DFT results

an adatom of Br on free-standing monolayer 2H-WSe2 / hybrid DFT (HSE06) (remark: not checked against measurements) / binding energy of the free neutral atom to the sheet (positive if bound) 0.51 eV